Nd2GeS [C2/c]
functional: r²SCAN+rVV10
atomic volume: 26.0 Å^3/atom

Ca3AlAs3 [Pnma]
functional: r2SCAN meta-GGA
atomic volume: 24.6 Å^3/atom